DFT results

tetragonal Cu2MnGaSe4 (space group I-4, #82), -0.5% uniaxial strain along [001]
functional: DFT (PBEsol)
mean lateral strain ε_lat: 0.217 %

RbBiSe2 (space group R-3m)
functional: MACE-MPA-0 (machine-learned potential)
lowest optical-branch frequency at the BZ center (negative for an imaginary mode): 45.28 cm-1

trigonal Al3B5As8 (space group P3m1, #156)
functional: DFT (r2SCAN)
near-Fermi-level density of states (DOS, window half-width ≈ 0.4 eV): 0.310 states/eV per atom

monoclinic MnFePd3Co3 (space group P2/m, #10), +3% biaxial strain in the (010) plane
functional: DFT (PBEsol)
net magnetization: 1.56 μB/atom

cubic perovskite PbSnO3 (space group Pm-3m), on the lattice of CaSnO3
functional: DFT (PBE)
electron effective mass m*: 0.25 m_0

Zr2NiZnAl2 (space group C2/m), -1% biaxial strain in the (001) plane
functional: DFT (PBE)
volume: 16.8 Å3/atom

monoclinic Y2ScInN4 (space group Cm, #8), +1% biaxial strain in the (001) plane
functional: PET-OMAD-S (machine-learned potential)
energy difference ΔE with respect to the unstrained lattice: 2.525 meV atom⁻¹
avg. in-plane stress (+ = tension): 3.033 GPa

monoclinic W2Ta2Ge3Si5 (space group Pm, #6)
functional: PET-MAD-S 1.6 (machine-learned potential)
G_Hill: 142.3 GPa
modulus of elasticity (Hill average): 332.9 GPa
Poisson's ratio νH in the Hill approximation: 0.170
longitudinal wave velocity of the polycrystalline aggregate: 5.860 km/s
S-wave velocity of the polycrystalline material: 3.697 km/s
θD from the mean sound velocity: 497.2 K

rhombohedral MnSnCl6 (space group R3, #146), +3% biaxial strain in the (0001) plane, other dimensions held
functional: BLYP
net magnetization: 0.62 μB/atom

trigonal ordered In0.25Ga0.75Se (space group P3m1, #156)
functional: DFT-LDA
electron effective mass m*: 0.09 m_0

Zr4S3Se4Te (space group Cm)
functional: DFT-LDA
near-Fermi-level density of states (DOS, window half-width ≈ 0.4 eV): 0.410 states/eV per atom

trigonal NbHfS4 (space group P-3m1, #164)
functional: r²SCAN+rVV10
near-Fermi-level density of states (DOS, window half-width ≈ 0.2 eV): 0.375 states/eV per atom

monoclinic ordered In0.25Al0.75As (space group Cm, #8), +2% uniaxial strain along [001]
functional: DFT (PBEsol)
distance from indium to the furthest atom in its first coordination sphere: 2.627 Å
mean lateral strain ε_lat: -0.517 %

YCl3 (space group P63/m), at 3 GPa
functional: rSCAN
calculated direct band gap: 4.708 eV

cubic ordered Mg0.75Zn0.25O (space group Pm-3m, #221), +2.25% shear strain between [001] and [110]
functional: WC
calculated energy band gap: 2.24 eV

trigonal K2PdC2 (space group P-3m1, #164), -1.2% uniaxial strain along [0001]
functional: vdW-DF-cx
volume: 23.7 Å3/atom